First-principles data

Within r2SCAN+rVV10, the (10-1) facet of La4GeAsSe2 [P2/m, No. 10] (terminated by La2GeSe over La2AsSe and, on the other side, terminated by La2AsSe over La2GeSe) is found to have an average surface energy of 0.78 J/m^2 and a half the trace of the mean surface stress tensor (tensile positive) of 0.9 N/m.

Within r²SCAN, the (01-12) surface of Sr2Rh3Ir [R-3m] (ending in half a plane of Rh over Sr) is found to have a μ_loc (topmost Ir atoms) of 0.08 Bohr magnetons.

Within HSE, a randomly substituted solid solution of LaxY1−xNbO4 (x = 0.9) [C2/c, No. 15] is found to have a calculated band gap with SOC of 5.35 eV, a calculated direct gap E_g^dir of 5.42 eV and a calculated band gap bowing parameter of 0.08 eV.

Within r2SCAN+rVV10 with HSE06 band edges, an Y(Th) center in ThNBr [P4/nmm, No. 129] (remark: further charges may be stable) is found to have a trap level E_t − E_v (-/3+) of 0.88 eV and a trap depth E_c − E_t (-/3+) of 2.75 eV.

Within r2SCAN+rVV10 with HSE06 band edges, Ba on Cs's site in CsSbH2Cl8 [P-1] (in equilibrium with the phases into which the crystal would decompose) (remark: further charges may be stable) is found to have a defect formation energy ΔH_D,q (q = +1, E_F = E_V) of -1.67 eV and a defect formation energy ΔH_D,q (q = -1, E_F = E_V) of 3.71 eV.

Within r2SCAN with HSE06 band edges, an O(i) center in SrLa2O4 (strontium lanthanum oxide) [Fd-3m, No. 227] is found to have a zero-phonon line for hole capture in charge state -1 of 2.65 eV, a Franck-Condon shift d_FC for capture of a hole by a center of charge -1 of 2.12 eV, an average phonon energy for hole capture in charge state -1 of 26 meV, a lower bound on the Huang–Rhys factor S for hole capture in charge state -1 of 81.9 and a classical hole capture barrier from the configuration coordinate diagram (initial charge -1) of 0.03 eV.

O on P's site in In4As3P [Pmm2] (in the growth that favours it most) was studied in r2SCAN+rVV10 with HSE06 band edges, where its defect formation energy ΔH_D,q (q = +1, E_F = E_V) equals 1.21 eV, its defect formation energy ΔH_D,q (q = 0, E_F = E_V) equals 1.84 eV and its defect formation energy ΔH_D,q (q = -1, E_F = E_V) equals 2.96 eV.

Ca on Zr's site in monoclinic ZrO2 [P21/c] was studied in PBE0 (remark: the host may rearrange around Ca_Zr(0)), where its metastable trap level E_t − E_v (-/0) equals 2.05 eV.

The (110) surface of Zr3Zn3N [Fd-3m] (ending in half a plane of Zn over Zr2Zn3N) was studied in r²SCAN, where its vacuum work function equals 3.67 eV.

Within r²SCAN, the S–Tb antisite pair in alpha-Tb2S3 (charge: 0) (remark: ends as another defect, in which an exchanged atom lies far from the site that it was given) is found to have a formation energy of a close antisite pair of 5.58 eV.

Within r2SCAN with HSE06 band edges, O on N's site in Zn3WN4 [Pmn21] (site 2a at 0 0.83 0.15, in equilibrium with the phases into which the crystal would decompose) is found to have a formation energy with the Fermi level at midgap of 0.17 eV.

A H(i) center in Ti2Pd2AlSb (titanium palladium aluminum antimonide) [I-42d, No. 122] (at the chemical potential limit most favorable to the defect) was studied in r2SCAN with HSE06 band edges, where its formation energy with the Fermi level at midgap equals 0.96 eV.

The (001) facet of VNi4P16 (vanadium nickel phosphide) [C2/c, No. 15] (terminated by a half-occupied layer of V over P) was studied in r²SCAN, where its surface energy γ equals 1.08 J/m^2.

A V(Cs) center in Cs3Y(PO4)2 [P2_1, No. 4] (Wyckoff site 2a, (x, y, z) = (0.01, 0, 0.3), atomic chemical potentials minimizing the defect formation energy) was studied in r2SCAN with HSE06 band edges (remark: further charges may be stable), where its formation energy with the Fermi level at midgap equals -0.15 eV.

Si(Hf)-Mg(Hf) in o-HfO2 [Pca2_1, No. 29] was studied in PBE0 (remark: some electrons of Mg_Hf–Si_Hf(-4) may be the host's own; Mg_Hf–Si_Hf(-4) may not be converged), where its trap level E_t − E_v (4-/3-) equals 5.90 eV.

Within r2SCAN with HSE06 band edges, a La(Sr) center in rock-salt SrO [Fm-3m, No. 225] (at the chemical potential limit most favorable to the defect) is found to have a defect formation energy ΔH_D,q (q = +1, E_F = E_V) of -4.04 eV and a defect formation energy ΔH_D,q (q = 0, E_F = E_V) of 0.73 eV.